Calculated properties

RhPd₃ (space group I4/mmm, #139), (100) face, 3.9 Å slab by r2SCAN (remark: doubtful) -> workfunction 5.00 eV
Ca₄GeSe₅ (space group I4, #79), neutral Fᵢ, 30-site supercell, all Δμ = 0 relative to the elemental phases by HSE06 (remark: doubtful: it includes the strain energy of another functional's geometry) -> E_form -2.34 eV